{"compound": "Al1 As2 In3 Sb2", "space_group": "P3m1", "system": "+2% [0001] uniaxial strain", "method": "DFT (PBEsol)", "atomic volume [A^3/atom]": 30.2}
{"compound": "Cu1 In3 Mg3 Rh2", "space_group": "P6̄2m", "method": "HSE06 hybrid DFT", "lowest optical phonon frequency at Γ (imaginary shown as negative) [cm^-1]": 93.00}